| compound | system | theory | remark | result |
|---|---|---|---|---|
| (0001)-oriented wurtzite-phase ZnO, surface-hydroxylated to 5.6 bridging OH groups/nm² | surface Zn atom (bonded to 4 O; 1.2 Å below the adsorbate-free surface's top heavy atom) beside intact adsorbed iPrOH, coverage 0.92 per nm² | r2SCAN ΔSCF on r2SCAN+rVV10 geometries | the slab has an unscreened polarization field; the slab's own field lowers the top's lines by roughly 0.2 eV against the substrate's; at best metastable, as a reacted form is lower; a bond of the surface opens | Zn 2p3/2 relative binding energy (substrate line set to zero) 0.14 eV; Zn 2p3/2 core-level shift excluding final-state screening, relative to the same line of the substrate -0.08 eV |
| a-InGaZnO$_4$ with OH coverage of 6.9 nm⁻² | surface Zn atom (bonded to 4 O; 2.6 Å below the adsorbate-free surface's top heavy atom) beside intact adsorbed (3-dimethylaminopropyl)dimethylindium, coverage 0.86 per nm² | r2SCAN ΔSCF on r2SCAN+rVV10 geometries | its lab check passed, but had no case like this; one small patch, and a learned potential made the glass; the surface is metastable, as it has a lower form; partly dissociated, with a bond stretched by over 18%; a bond of the surface opens | Zn 2p3/2 relative binding energy (substrate line set to zero) -0.07 eV; Zn 2p3/2 core-level shift excluding final-state screening, relative to the same line of the substrate -0.18 eV; screening component of the substrate-referenced zinc 2p3/2 binding-energy shift 0.11 eV |
| zinc-blende ZnS(110) with one H$_2$S per top-layer Zn, one third dissociated to SH + H | surface Zn atom (bonded to 3 S, and to S of the adsorbate; 2.1 Å below the adsorbate-free surface's top heavy atom) beside reacted EtSH (bonded to the surface, from which H2S came loose), coverage 0.82 per nm² | r2SCAN ΔSCF on r2SCAN+rVV10 geometries | its lab check passed, but had no case like this; the surface is metastable, as it has a lower form; other products may be lower | Zn 2p3/2 relative binding energy (substrate line set to zero) -0.07 eV; Zn 2p3/2 core-level shift excluding final-state screening, relative to the same line of the substrate -0.18 eV; screening component of the substrate-referenced zinc 2p3/2 binding-energy shift 0.11 eV |
| bare Cu(111) | Zn atom (bonded to 3 Cu of the surface) of the adsorbed product of the step ZnEt* → Zn* + Et* (earlier: ZnEt2 dissociates at its bond to Et), coverage 1.14 per nm² | RPBE ΔSCF on r2SCAN+rVV10 geometries | not checked against measurements; the product may have lower forms | work-function-corrected Zn 2p3/2 core-level shift relative to Zn bonded to 2 C in gaseous ZnEt2 (adsorbate-free surface Φ added) -2.16 eV |